Simulation summary

a-SiO2 slab with 4.1 surface OH per nm², MoO2Br2 adsorbed on a full inhibitor layer of (dimethylamino)trimethylsilane (bound by SiMe3(NMe2) + H* → SiC3H9* + C2H7N; 2.8 per nm²), supercell area 1.45 nm², p_gas = 10 Pa; transition-state theory on r²SCAN+rVV10 (remark: not checked against measurements; one patch of a glass that a learned potential made; the slab has a lower form; with estimated vibrations); log10(equilibrium coverage) of the molecularly adsorbed species at 400 °C, as a fraction of sites and with reactions neglected -10.5
Ca-doped BaZrO3 perovskite (2 Ca replacing Ba per 8 f.u.), one SQS supercell, lattice and ions fully relaxed; LDA (remark: not checked against measurements; the perovskite cell's tilts and polarity may come from its cation order); relative energy ΔE referenced to 0.75 perovskite BaZrO3 and 0.25 perovskite CaZrO3 151.1 meV per formula unit